First-principles data

Task: estimate the r²SCAN result for interstitial Ir in amorphous GeO2 (net charge +2, mean of per-cell minimum-energy sites) (remark: this method missed its lab check; a learned potential made the glass).
Answer: distance from Ir to its nearest atom 1.96 Å